Computed values

Sn3TaS2Se6 (P2/m) was studied in r2SCAN+D3(BJ), where its mean interlayer distance equals 6.122 Å.
Neutral Li(i) in Si5C3 (P3m1) (32-atom cell) was studied in optB88-vdW, where its electronic density of states near the Fermi level (within about 0.4 eV) equals 0.131 states/eV per atom.
double perovskite InOsCa2O6 was studied in HSE06 (remark: not the ground state), where its theoretical largest gap near E_F equals 2.085 eV, its theoretical occupied-unoccupied gap equals 2.085 eV and its largest single-site spin moment (m_max) equals 1.707 μ_B.
Within PBEsol, Pd(Pt) in SnPtBaGe2 (I4mm) (1 in 5) is found to have an electronic density of states near the Fermi level (within about 0.4 eV) of 0.355 states/eV per atom.